Computed values

W diffusing by the vacancy mechanism in hafnium monocarbide in Fm$\bar{3}$m (substitutional on the Hf site, paired with V_Hf) was studied in r²SCAN (remark: not checked against measurements; a lower path may be missing; activation energies built on it missed their lab check), where its migration barrier (in all three dimensions) equals 6.12 eV and its top of the highest hop in which the guest moves (above the lowest guest-vacancy pair) equals 6.12 eV.